DFT results

When Ta2Pd9Ag (P4/mmm) is calculated with r²SCAN, the bulk modulus K is 194 GPa.

When Sr3Ag2Sn (Cmmm) is calculated with r²SCAN, the bulk modulus K is 33 GPa.